DFT results

Q: What does PBEsol + Boltzmann transport with a constant mean free path give for the Nb-Au compound Nb3Au2 in I4/mmm, #139 (relaxed using the r2SCAN functional) (remark: the same calculation in r2SCAN missed its lab check)?
A: The apparent carrier density from the size of the mean Hall coefficient at 295 K is 4.62 ×10²² cm⁻³ and the Hall mobility at 295 K per nm of mean free path is 1.13 cm²/(V s).

Q: What does DFT-LDA give for anatase-structured TiO2 (epitaxial (112) film at +0.5% misfit strain, C2/c symmetry, undistorted anatase axes with a ≤ b, single-domain state at 0 K, strain held fixed) (remark: the same calculation in r2SCAN+rVV10 missed its lab check)?
A: The lowest principal static permittivity is 27.7, the middle principal static permittivity is 53.2 and the highest principal static permittivity is 55.4.

Task: estimate the LC-ωPBE-D3(BJ)/SMD//B3LYP-D4 result for the aqueous etch step in which OH⁻ breaks the Si-O bond of the Al-silicate cluster Si(OH)3-OAl(OH)2(H2O) (explicit solvation by 3 further H2O, 1 mol dm⁻³ etchant, by an associative mechanism) (remark: this method missed its lab check; includes the metal's uptake of water; the metal may hold too few waters; forms with a further bridge, which can be much lower, were left out).
Answer: Gibbs energy of the reactant complex relative to the separated reactants (25 °C) -69.3 kJ/mol, Gibbs energy of the first transition state relative to the separated reactants (Si-O forms and 2 H transfers, 25 °C) 40.3 kJ/mol, Gibbs energy of the intermediate relative to the separated reactants (adduct, 25 °C) -7.7 kJ/mol, Gibbs energy of the second transition state relative to the separated reactants (Si-O breaks, 25 °C) -4.1 kJ/mol and Gibbs energy of the product complex relative to the separated reactants (25 °C) -43.9 kJ/mol

Task: estimate the DFT (r2SCAN) result for a substitutional As impurity next to a substitutional As impurity in c-Si (charge-state-specific ground-state geometry) (remark: the pair may not be bound).
Answer: relaxation volume (charge +2, Fermi level at the valence band top) 6.0 Å³, relaxation volume (charge +2, Fermi level at the conduction band bottom) 0.3 Å³, slope of the formation energy with tensile biaxial strain in the (001) plane (charge +2, Fermi level at the valence band top) -46 meV/% and slope of the formation energy with tensile strain under uniaxial stress along [110] (charge +2, Fermi level at the valence band top) -21 meV/%

Task: estimate the B3LYP-D4/C-PCM result for the intermediate in the aqueous oxidation of the Si-Si bond of Si(GeH3)2(OH)-SiH3 (a cluster model of SiGe) by HO2⁻ (3 further explicit waters, etchant at 1 mol/L, multistep oxidation; at this point: adduct).
Answer: Si-Si distance (bond to the leaving group) 2.362 Å

Q: What does r2SCAN-D4/SMD//B3LYP-D4 give for Br2 + Si(OH)(SiH3)3 → SiBr(OH)(SiH3)2 + SiH3Br (in water) (1 M undissociated species in pure water, implicit solvent only) (remark: checked against only a few measurements)?
A: The Gibbs energy of reaction at 25 °C is -287.0 kJ/mol.

Q: What does harmonic transition-state theory on optB88-vdW//rev-vdW-DF2 give for the surface reaction SiFI2* → SiFI* + I* on the Si-terminated IrSi(011) surface (axes b < a < c) (remark: the same calculation in rev-vdW-DF2 missed its lab check on barriers; the saddle has no imaginary mode on a rigid slab)?
A: The log10 of the forward rate constant in s⁻¹ (200 °C) is 11.4, the log10 of the forward rate constant in s⁻¹ (300 °C) is 11.5, the log10 of the forward rate constant in s⁻¹ (400 °C) is 11.7 and the log10 of the backward rate constant in s⁻¹ (300 °C, per site at unit coverages) is 5.8.

Task: estimate the HSE06 on r2SCAN geometries result for a Ga atom (neighbours O at 1.92, 1.98, 1.99 and 2.02 Å; H at 1.61 Å; nearest metal Ga at 2.90 Å; 1.61 Å from the defect) at an O vacancy holding one H (charge -1; as H on metal; the missing O was bonded to 3 Ga; nearest metals Ga at 1.9 Å, Ga at 2.0 Å, Ga at 2.6 Å, Ga at 3.2 Å and Ga at 3.4 Å) in amorphous ternary oxide containing indium and gallium in a mole ratio of 1 to 5 (remark: such values missed their lab check; a learned potential made the glass; metals trap two of the electrons, and in HSE06 such forms are almost never as stable as charge +1; the sign means little, as η is near 1).
Answer: quadrupole coupling C_Q of ⁷¹Ga 23.2 MHz and field-gradient asymmetry η 0.94